Cd₃PbS₄ (Cm), +1% equibiaxial strain in (100); r2SCAN; strain energy per atom: 1.203 meV atom⁻¹; mean in-plane stress (negative in compression): 0.729 GPa